Crystal; Symmetry; Method; Result
monoclinic Ba2Y(BO3)2Cl; P21/m; DFT-r2SCAN; formation energy -3.20 eV per atom
orthorhombic CsHgZnF6; Imma; DFT-HSE06; calculated gap of one spin 4.76 eV
Sc4Pd3Ge; R-3m; DFT-r2SCAN; "width of hyperbolic range 0.00 eV; mean interband ε2 from 800 to 2500 nm 22"
monoclinic Sr6Si2O; P21/c; r2SCAN shifted to the HSE06 gap; "refractive index at 589 nm (nearly perpendicular to the ab plane) 4.13; refractive index at 589 nm (along b) 4.38; refractive index at 589 nm (at 7° from a) 4.22"
monoclinic (NH3OH)2TiF6·2H2O; P21/c; r2SCAN+U+rVV10; "electron density of states mass 42 m_e; effective density of conduction states at 300 K 6.9e+21 per cm³; distance to the next conduction band 0.00 eV; hole mass 7.2 m_e; hole density of states mass 8.3 m_e; effective density of valence states at 300 K 6e+20 per cm³"
CaLuGaO4; Pnma; DFT-r2SCAN; calculated least direct gap 3.96 eV
tetragonal V2MnNi9; P4/mmm; DFT-r2SCAN; net magnetic moment 0.44 μB per atom
monoclinic K2BaPb4; C2/c; DFT-r2SCAN; "mean Bader basin volume (K) 24.8 Å³; mean Bader basin volume (Ba) 32.3 Å³; mean Bader basin volume (Pb) 46.3 Å³"
Cu12Mo3O16(SO4)5; Pm; r2SCAN+U; "energy above hull 10 meV/atom; density 4.40 g/cm³"
Cr2FeIr; Pmmm; DFT-r2SCAN; "sizes of spin moments (with spin-orbit coupling, Cr) 2.80 μB; sizes of spin moments (with spin-orbit coupling, Fe) 3.00 μB; sizes of spin moments (with spin-orbit coupling, Ir) 0.23 μB; net spin moment (with spin-orbit coupling) 3.14 μB per formula unit"
tetragonal TlNdMo2O8; P4/nnc; DFT-r2SCAN; "bulk over shear modulus 1.82; longitudinal sound speed 3.95 km/s; transverse sound speed 2.22 km/s; mean sound speed 2.48 km/s; Debye temperature 294 K; minimum lattice thermal conductivity 0.74 W/(m K)"
monoclinic Y2IrGeSi; C2/m; DFT-r2SCAN; "mean Bader charge (Y) 1.60 e; mean Bader charge (Ir) -1.82 e; mean Bader charge (Ge) -1.50 e; mean Bader charge (Si) 0.11 e"
monoclinic calcium dioxide; C2/c; DFT-r2SCAN; "elastic constant (C44) 61.3 GPa; elastic constant (C55) 56.1 GPa; elastic constant (C66) 40.2 GPa; elastic constant (C15) 7.7 GPa; elastic constant (C25) -11.8 GPa; elastic constant (C35) -3.1 GPa"
orthorhombic KNb8O14; Pbam; DFT-r2SCAN; hydrostatic bulk modulus 183 GPa
CoRhSb2; Pnnm; DFT-r2SCAN; sizes of spin moments (with spin-orbit coupling, Co) 0.97 μB
cubic Ba4PbTi3O12; Im-3m; DFT-r2SCAN; formation energy -3.02 eV per atom